When Sb$_{3}$AsS$_{6}$ (Cmc2$_{1}$) is calculated with r2SCAN+rVV10 and r2SCAN, the strongest IR peak position is 259 cm^-1, the intensity of the strongest IR band is 1423 km/mol, the sum of infrared (IR) band intensities is 4420 km/mol and the highest polar longitudinal optical phonon frequency is 376 cm^-1.
We ran r2SCAN+rVV10 and r2SCAN on PdSiTe$_{3}$ (C2/m) and found that its strongest IR peak position is 301 cm^-1, its intensity of the strongest IR band is 216 km/mol, its sum of infrared (IR) band intensities is 494 km/mol and its highest polar longitudinal optical phonon frequency is 389 cm^-1.
When HgZn3Te4 (Pmn21) is calculated with r2SCAN+rVV10 and r2SCAN, the strongest IR peak position is 176 cm^-1, the intensity of the strongest IR band is 179 km/mol, the sum of infrared (IR) band intensities is 1048 km/mol and the highest polar longitudinal optical phonon frequency is 202 cm^-1.
We ran r2SCAN and HSE06 on Ba$_{5}$Gd$_{8}$Zn$_{4}$O$_{21}$ (I4/m) and found that its strongest IR peak position is 312 cm^-1, its intensity of the strongest IR band is 6432 km/mol, its sum of infrared (IR) band intensities is 29039 km/mol and its highest polar longitudinal optical phonon frequency is 588 cm^-1.
When BaPdTe (I4$_{1}$md) is calculated with r2SCAN+rVV10 and r2SCAN, the strongest IR peak position is 102 cm^-1, the intensity of the strongest IR band is 169 km/mol, the sum of infrared (IR) band intensities is 269 km/mol and the highest polar longitudinal optical phonon frequency is 162 cm^-1.
We ran r2SCAN and HSE06 on Cu$_{2}$FeSiS$_{4}$ (Pmn2$_{1}$) and found that its strongest IR peak position is 486 cm^-1, its intensity of the strongest IR band is 551 km/mol, its sum of infrared (IR) band intensities is 2063 km/mol and its highest polar longitudinal optical phonon frequency is 530 cm^-1.
When UH₄C₈O₆ (#2) is calculated with r2SCAN+rVV10 and r2SCAN, the strongest IR peak position is 1499 cm^-1, the intensity of the strongest IR band is 3786 km/mol, the sum of infrared (IR) band intensities is 11038 km/mol and the highest polar longitudinal optical phonon frequency is 3203 cm^-1.
We ran DFT (r2SCAN) on TlSrVO$_{4}$ (P2$_{1}$2$_{1}$2$_{1}$) and found that its strongest IR peak position is 789 cm^-1, its intensity of the strongest IR band is 1384 km/mol, its sum of infrared (IR) band intensities is 4885 km/mol and its highest polar longitudinal optical phonon frequency is 893 cm^-1.